Calculated properties

Within PBEsol, for the best-conducting or the mean polarisation, tetragonal CaCo₂Si₂ (I4/mmm) (wavelength: 633, thickness: 10) is found to have an energy of the lowest plasmon for the best-conducting or the mean polarisation of 16.13 eV.